Formula, Space group, Theory, Density of states N(E) averaged over approximately EF ± 0.4 eV [states/eV per atom]
ZrCuSiAs, P4/nmm, r²SCAN, 0.177